Simulation summary

Formula & Space group & Theory & Remark & Result \\
\hline
monoclinic MgGeO3 & C2/m, No. 12 & DFT-PBEsol & doubtful & hole mass (harmonic mean over directions) 7.672 m_e \\
hexagonal Al2NP & P-6m2, No. 187 & DFT (LDA) & - & lowest optical phonon at the zone centre (negative if imaginary) -288.1 cm⁻¹ \\